Calculated properties

1. monoclinic C6H8ClNO (space group P21/c, monoclinic): r²SCAN+rVV10 effective mass of holes at 2° to the ab-plane normal 19 mₑ, hole effective mass along [010] 30 mₑ, hole effective mass at 2° from the a axis 31 mₑ
2. orthorhombic Y5Fe2S2 (space group Cmcm, orthorhombic): r2SCAN meta-GGA 4d-projected local density of states at the Fermi level per eV per yttrium atom 0.58, 3d-projected local density of states at the Fermi level per eV per iron atom 0.64, 3p-projected local density of states at the Fermi level per eV per sulfur atom 0.070
3. tetragonal LaMgB12 (space group P4/mmm, tetragonal): r2SCAN meta-GGA Vzz at the La nucleus 0.89 ×10²¹ V/m², lanthanum electric field gradient (EFG) asymmetry parameter 0.00, absolute value of the nuclear quadrupole coupling constant of lanthanum 4.43 MHz, La NQR frequency ν_NQR (highest line) 0.949 MHz, Vzz at the Mg nucleus 0.01 ×10²¹ V/m²
4. rhombohedral K4OsO6 (space group R-3c, rhombohedral): r2SCAN meta-GGA conduction-band effective mass 7.90 mₑ